When CrGe2O8Pa (I-4m2) is calculated with r2SCAN+U, the in-plane (ab) hole effective mass is 3.5 m0 and the c-axis hole effective mass is 4.1 m0. We ran r2SCAN+rVV10 on AsBr6K2Li (R-3) and found that its in-plane (ab) hole effective mass is 2.2 m0 and its c-axis hole effective mass is 1.6 m0. We ran r2SCAN on BLa3S6 (Cmc21) and found that its c-axis hole effective mass is 0.43 m0, its hole effective mass along [010] is 3.2 m0 and its mh* (∥ a) is 4.2 m0. When Ag2F3Rb (Pmmn) is calculated with r2SCAN, the c-axis hole effective mass is 0.83 m0, the hole effective mass along [010] is 10 m0 and the mh* (∥ a) is 15 m0.